Calculated properties

r2SCAN on r2SCAN+rVV10 geometries run on substrate-free HfO2 film 6 cation layers thick, cut parallel to the (001) plane of the monoclinic P21/c crystal, 2×1 cell, bare, doped with 1 Si for Hf per 53 Å² cell, dopants in the outermost cation layer (remark: the same calculation in r2SCAN+rVV10 missed its lab check; includes a lasting rearrangement of the host) finished: segregation energy from the film's middle (negative if favorable) = -2.077 eV per Si